Calculated properties

formula & case & functional & remark & charge state stable for all Fermi levels in the Si band gap [e] \\
\hline
a Si dangling bond (backed by two O and one Si) with added F near the interface of SiO2 on Si(110) & 1.4 Å into the amorphous SiO2 from interface 1 & r²SCAN & one site in one model; shallow levels aren't counted; a lower structure may be missing & 0.00 \\